Computed values

Co at the Σ9 (221)[1-10] symmetric tilt grain boundary in fcc Ir, substitutional at Ir site, 4.51 solute atoms/nm² by r²SCAN + Landauer transport (remark: this method missed its lab check on pure metals' clean boundaries; the functionals differ widely on the added resistance; what a magnetic solute adds depends strongly on the functional; may not be converged) -> additional specific resistance due to the solute 0.228 fΩ m², RA product 0.863 fΩ m², mean electron reflection probability 62.8 %, areal Landauer conductance 0.7277 ×10¹⁵ S/m²
W at the Σ9 (221)[1-10] symmetric tilt grain boundary in fcc Rh, substitutional at Rh site, 2.31 solute atoms/nm² by LAK + Landauer transport (remark: the same calculation in r2SCAN missed its lab check on pure metals' clean boundaries; may not be converged) -> additional specific resistance due to the solute 0.109 fΩ m², RA product 0.505 fΩ m², mean electron reflection probability 53.5 %, areal Landauer conductance 1.058 ×10¹⁵ S/m²